First-principles data

hydrogenated amorphous silicon carbonitride (SiCN:H) with 39% H (modelled as Si36N22C28H54), reaction Si-H + H2 → Si-H + H2 of one molecule with one Si-H bond, at one 1.48 Å bond picked as typical, with the attacked Si bonded to 1 H, 1 N and 2 C, and the leaving H to 1 Si, before the molecule comes
functional: r2SCAN+rVV10
remark: the glass is a bond-switching model
Bader charge of the attacked Si: 2.81 e
Bader charge of the leaving H: -0.67 e

amorphous In-Zn-O with In:Zn = 1:1, O atom (bonded to 2 In and 2 Zn; 2.97 Å from the defect) at an O vacancy holding two H (charge 0; as two H on metals; the missing O was bonded to 3 In and 1 Zn; nearest metals Zn at 1.9 Å, In at 2.1 Å, In at 2.2 Å, In at 2.7 Å and Zn at 3.2 Å)
functional: LAK on r2SCAN geometries
remark: such values missed their lab check; a learned potential made the glass
quadrupole coupling C_Q of ¹⁷O: -1.53 MHz

Mo(NH2)F2(ad) → Mo(HF)(NH)F(ad) step on the Mo/N termination of β-Mo2N(001)
functional: RPBE//rev-vdW-DF2
remark: this method puts whole depositions too far uphill
reaction energy (each species adsorbed separately): 1.23 eV

gas-phase reaction TiCpCl3 → TiCpCl2 + Cl
functional: optB88-vdW//PBE0-D3(BJ)
remark: not checked against measurements
reaction enthalpy at 298 K: 384.3 kJ/mol